At the GFN1-xTB (tight binding) level, SnGe7 (tin germanide) (#25) (under biaxial strain of -0.8% in the (001) plane) shows a strain energy E_s of 1.245 meV per atom and an avg. in-plane stress (+ = tension) of -0.991 GPa.